Computed values

Compound	Space group	Theory	net magnetization [Bohr magnetons per atom]
Ba3WO6 (tribarium tungstate)	I4/m, tetragonal	hybrid DFT (HSE06)	0.00
RaNi2GeP	P4/nmm, tetragonal	DFT (r2SCAN)	0.00